Computed values

Calculations on SrInAl [Pnma] with r2SCAN meta-GGA yield a net magnetization of 0.00 Bohr magnetons per atom. Calculations on Na2NiSe2 [Cmc21] with r2SCAN meta-GGA yield a net magnetization of 0.00 Bohr magnetons per atom. Calculations on TiV2C3 [Immm] with r2SCAN meta-GGA yield a net magnetization of 0.00 Bohr magnetons per atom. With r2SCAN meta-GGA, we obtain for Cr2IrB2 [Pnnm] a net magnetization of 0.06 Bohr magnetons per atom. Calculations on NaGeBO4 [I-4] with r2SCAN meta-GGA yield a net magnetization of 0.00 Bohr magnetons per atom. Calculations on NaMnIO6 [P312] with r²SCAN+U (remark: the magnetic order is undecided) yield a net magnetization of 0.33 Bohr magnetons per atom. Calculations on CaLaFeMoO6 [Pc] with r²SCAN+U yield a net magnetization of 0.30 Bohr magnetons per atom. With r²SCAN+U, we obtain for DyCrO3 (dysprosium chromite) [Pnma] (remark: 4f moments left out) a net magnetization of 0.00 Bohr magnetons per atom. Calculations on SC16 GaAs [Pa-3] with r2SCAN meta-GGA yield a net magnetization of 0.00 Bohr magnetons per atom. With r2SCAN meta-GGA, we obtain for La2Co2Ag [P4/mbm] a net magnetization of 0.00 Bohr magnetons per atom. Calculations on AgCdInS3 [Cc] with r²SCAN+rVV10 yield a net magnetization of 0.00 Bohr magnetons per atom. Calculations on Li3Pd4Bi [I4/mmm] with r2SCAN meta-GGA yield a net magnetization of 0.00 Bohr magnetons per atom. Calculations on La4Ag2O [I4/mmm] with r2SCAN meta-GGA yield a net magnetization of 0.00 Bohr magnetons per atom. With r²SCAN+rVV10, we obtain for RbLiPbO3 [Cmcm] a net magnetization of 0.00 Bohr magnetons per atom. With r2SCAN meta-GGA, we obtain for ZrTi3C2 [P-3m1] a net magnetization of 0.07 Bohr magnetons per atom. Calculations on Ta3Ni4 [I4/mmm] with r2SCAN meta-GGA yield a net magnetization of 0.00 Bohr magnetons per atom. With r2SCAN meta-GGA, we obtain for DyFeAl4 [P21/m] (remark: 4f moments left out) a net magnetization of 0.00 Bohr magnetons per atom. With r2SCAN meta-GGA, we obtain for NaTl3F6 [Fm-3m] a net magnetization of 0.00 Bohr magnetons per atom. Calculations on Ag3SbTe3 [Pnma] with r²SCAN+D4 yield a net magnetization of 0.00 Bohr magnetons per atom. Calculations on Ti6SiC4 [Cmcm] with r2SCAN meta-GGA yield a net magnetization of 0.00 Bohr magnetons per atom. With HSE06 hybrid DFT, we obtain for BaTa2O6 (barium metatantalate) [Pbam] a net magnetization of 0.00 Bohr magnetons per atom. With r²SCAN+rVV10, we obtain for Na2SnBr4 [Cmmm] a net magnetization of 0.00 Bohr magnetons per atom. With r2SCAN meta-GGA, we obtain for CuZn2InSe4 [Cm] a net magnetization of 0.00 Bohr magnetons per atom. With r2SCAN meta-GGA, we obtain for Hf3Ga5 [Cmcm] a net magnetization of 0.00 Bohr magnetons per atom.